According to rSCAN, monoclinic PtPdGeSi [Pm] (+2% uniaxial strain along [001], other dimensions held) has a density of states within about 0.2 eV of the Fermi level of 0.263 states/eV per atom.
According to DFT-PBEsol, rhombohedral KAgCl3 [R-3c] (+1.6% biaxial strain in the (0001) plane) has a density of states within about 0.2 eV of the Fermi level of 0.262 states/eV per atom, an energy relative to the unstrained cell of 1.796 meV/atom and a mean in-plane stress, positive in tension of 0.757 GPa.
According to hybrid DFT (HSE06), cubic Al3GeN [Pm-3m] (at 12 GPa) has a density of states within about 0.2 eV of the Fermi level of 0.160 states/eV per atom.
At the DFT (r2SCAN) level, rhombohedral PtCuSn6 [R-3] (on the lattice of PtAgSn6) shows a density of states within about 0.2 eV of the Fermi level of 0.442 states/eV per atom.
According to DFT (LDA), monoclinic Pd2CoSn4 [C2/m] (+3% biaxial strain in the (001) plane) has a density of states within about 0.2 eV of the Fermi level of 0.496 states/eV per atom.
According to DFT (r2SCAN), Ca2IrPdZn [Imm2] has a density of states within about 0.2 eV of the Fermi level of 0.342 states/eV per atom.
According to hybrid DFT (HSE06), Y2PdAg [Fm-3m] has a density of states within about 0.2 eV of the Fermi level of 0.550 states/eV per atom and a mean Fermi velocity of 7.241 10⁵ m/s.
At the MN15-L level, tetragonal Sc2Ti2MoAl3 [I-4m2] shows a density of states within about 0.2 eV of the Fermi level of 0.542 states/eV per atom.
At the DFT (r2SCAN) level, MnTiMoCo [P4mm] (remark: doubtful) shows a density of states within about 0.2 eV of the Fermi level of 0.598 states/eV per atom, a mean Fermi velocity of 3.500 10⁵ m/s, a spin polarisation near the Fermi level of -20.72 % and a largest spin moment on one atom of 2.664 μB.
At the WC level, tetragonal K2TcFCl5 [I4mm] shows a density of states within about 0.2 eV of the Fermi level of 1.344 states/eV per atom.
At the LDA (VWN) level, Au2CdZn [I4/mmm] shows a density of states within about 0.2 eV of the Fermi level of 0.251 states/eV per atom and a mean Fermi velocity of 14.27 10⁵ m/s.
According to r2SCAN+SOC, HfTi4N5 [I4/mmm] (+2.25% uniaxial strain along [110]) has a density of states within about 0.2 eV of the Fermi level of 0.423 states/eV per atom.
According to DFT (LDA), PdNi3B2 [Fmm2] (-2% uniaxial strain along [100]) has a density of states within about 0.2 eV of the Fermi level of 0.607 states/eV per atom.
At the hybrid DFT (HSE06) level, MnVSe3 [P21/m] (+2.25% biaxial strain in the (001) plane, other dimensions held) shows a density of states within about 0.2 eV of the Fermi level of 0.109 states/eV per atom and a largest spin moment on one atom of 4.077 μB.
According to BEEF-vdW, tetragonal Mn2Pt3 [I4/mmm] (remark: not the ground state) has a density of states within about 0.2 eV of the Fermi level of 0.572 states/eV per atom, a spin polarisation near the Fermi level of 14.20 % and a largest spin moment on one atom of 3.837 μB.
At the DFT-PBEsol level, rhombohedral Pt3Cu4 [R3m] shows a density of states within about 0.2 eV of the Fermi level of 0.494 states/eV per atom.
According to rev-vdW-DF2, hexagonal RbTiBr3 [P63/mmc] has a density of states within about 0.2 eV of the Fermi level of 0.562 states/eV per atom, a spin polarisation near the Fermi level of 77.62 % and a largest spin moment on one atom of 1.046 μB.
At the BEEF-vdW level, orthorhombic NdS3 [Cmcm] shows a density of states within about 0.2 eV of the Fermi level of 0.308 states/eV per atom, a spin polarisation near the Fermi level of 40.87 % and a largest spin moment on one atom of 2.883 μB.
According to DFT-PBEsol, tetragonal TiPd [P4/nmm] has a density of states within about 0.2 eV of the Fermi level of 1.023 states/eV per atom, a mean Fermi velocity of 2.410 10⁵ m/s, a shear modulus (Hill average) of 45.96 GPa, a Young's modulus (Hill average) of 125.8 GPa, an elastic constant C11 of 177.5 GPa and an elastic constant C12 of 159.2 GPa.
According to DFT (LDA), tetragonal ZrRu5Si4 [P4/mmm] (+3.38% shear strain between [001] and [100]) has a density of states within about 0.2 eV of the Fermi level of 0.445 states/eV per atom.
At the DFT-PBEsol level, cubic SrVO3 shows a density of states within about 0.2 eV of the Fermi level of 0.315 states/eV per atom.
According to r2SCAN+rVV10, W2CrTe4Se2 [P3m1] has a density of states within about 0.2 eV of the Fermi level of 0.350 states/eV per atom, a spin polarisation near the Fermi level of 57.38 % and a largest spin moment on one atom of 2.838 μB.
At the DFT (r2SCAN) level, orthorhombic Rh5Al3 [Cmmm] (+1% biaxial strain in the (001) plane, other dimensions held) shows a density of states within about 0.2 eV of the Fermi level of 0.550 states/eV per atom, an energy relative to the unstrained cell of 3.907 meV/atom and a mean in-plane stress, positive in tension of 4.766 GPa.
According to DFT (r2SCAN), tetragonal YZnPb2 [P4/nmm] has a density of states within about 0.2 eV of the Fermi level of 0.408 states/eV per atom.
According to hybrid DFT (HSE06), trigonal In2B2N3As [P3m1] (remark: doubtful) has a density of states within about 0.2 eV of the Fermi level of 0.287 states/eV per atom.
At the hybrid DFT (HSE06) level, tetragonal Ca2MgNi4Al3 [P-4m2] shows a density of states within about 0.2 eV of the Fermi level of 0.338 states/eV per atom.
According to rev-vdW-DF2, TiPt2Al [P4/mmm] (-1% biaxial strain in the (001) plane) has a density of states within about 0.2 eV of the Fermi level of 0.660 states/eV per atom, a mean Fermi velocity of 3.738 10⁵ m/s, an energy relative to the unstrained cell of 1.776 meV/atom and a mean in-plane stress, positive in tension of -1.717 GPa.
According to DFT (r2SCAN), rhombohedral PdCu2Li2 [R-3m] (on the lattice of PdCu2Zn2) has a density of states within about 0.2 eV of the Fermi level of 0.248 states/eV per atom.
At the SCAN level, rhombohedral W2Co3Ni3 [R32] (+2.25% biaxial strain in the (0001) plane) shows a density of states within about 0.2 eV of the Fermi level of 0.687 states/eV per atom.
According to HISS, CoPtNi2Al4 [I4mm] has a density of states within about 0.2 eV of the Fermi level of 0.289 states/eV per atom.
At the DFT-PBEsol level, hexagonal FeCd2Al3Ga3 [P-62m] shows a density of states within about 0.2 eV of the Fermi level of 0.523 states/eV per atom, a spin polarisation near the Fermi level of -10.71 % and a largest spin moment on one atom of 0.453 μB.
At the DFT (r2SCAN) level, hexagonal Ti4Al3 [P6/mmm] (+2% uniaxial strain along [11-20]) shows a density of states within about 0.2 eV of the Fermi level of 0.546 states/eV per atom, an energy relative to the unstrained cell of 4.953 meV/atom and a uniaxial stress, positive in tension of 4.770 GPa.